Compound & Space group & Theory & Result \\
\hline
EuAg$_2$InS$_4$ & I$\bar{4}$2m, tetragonal & r²SCAN & formation energy -0.91 eV/atom \\
HfNiRhIn & F$\bar{4}$3m, cubic & r²SCAN & computed band gap 0.00 eV \\
Tl2CrS3 & C2/c & r²SCAN+rVV10 & mean electron effective mass 1.80 m_e \\
BaCoNb$_2$O$_8$ & P$\bar{1}$, triclinic & r²SCAN+U & mean electron effective mass 26.00 m_e \\
Ba$_4$Ag$_2$N & I4/mmm, tetragonal & r²SCAN & interband ε2 (0.5 eV) 40; interband ε2 (0.75 eV) 25; interband ε2 (1 eV) 14; interband ε2 (1.25 eV) 5.8; interband ε2 (1.5 eV) 3.4; interband ε2 (2 eV) 7.4 \\
ordered GaSb$_{0.75}$As$_{0.25}$ & I$\bar{4}$2m, tetragonal & r²SCAN+rVV10 & energy above hull 15 meV/atom; cohesive energy 3.20 eV/atom; density 5.56 g/cm³; formation energy with spin-orbit coupling -0.250 eV/atom \\
NaTbP$_2$S$_6$ & P$\bar{1}$, triclinic & r²SCAN & shear modulus 16.6 GPa; Young's modulus 42.0 GPa; Poisson ratio 0.26; density 3.18 g/cm³; hydrostatic bulk modulus 28.2 GPa; universal anisotropy index 0.60 \\
Sr$_{11}$Au$_4$In$_9$ & Cmmm, orthorhombic & r²SCAN & mean Bader basin volume (Sr) 21.1 Å³; mean Bader basin volume (Au) 33.3 Å³; mean Bader basin volume (In) 41.0 Å³ \\
SrAg6Al4 & P-6m2 & r²SCAN & states at the Fermi level per eV per atom of its element (Sr 4d) 0.71; states at the Fermi level per eV per atom of its element (Ag 4d) 0.069; states at the Fermi level per eV per atom of its element (Al 3p) 0.50 \\
CsBi(CO3)2 & C2/c & r²SCAN shifted to the HSE06 gap + spin-orbit coupling & refractive index at 589 nm (at 15° from c) 1.76; refractive index at 589 nm (along b) 1.80; refractive index at 589 nm (at 37° from a) 1.86 \\
TaZn$_2$Al & P4/mmm, tetragonal & r²SCAN & states at Fermi level with spin-orbit coupling 0.20 per eV per atom; cohesive energy with spin-orbit coupling 3.72 eV/atom \\
Y$_3$Ni$_3$Ga$_8$ & C2/m, monoclinic & r²SCAN & mean Bader charge (Y) 1.63 e; mean Bader charge (Ni) -0.71 e; mean Bader charge (Ga) -0.35 e \\
Ti$_4$ZnGa$_{11}$ & P4mm, tetragonal & r²SCAN & volume 15.3 Å³/atom \\
Zr3TlIn2 & P4/mmm & r²SCAN & volume 22.1 Å³/atom \\
HfZrMoAu & P4mm, tetragonal & r²SCAN & reflectance (450 nm) 50 %; reflectance (550 nm) 50 %; reflectance (633 nm) 50 %; reflectance (650 nm) 50 % \\
Tl$_3$Sc(AsO$_4$)$_2$ & P$\bar{3}$m1, trigonal & r²SCAN & mean electron effective mass 0.47 m_e \\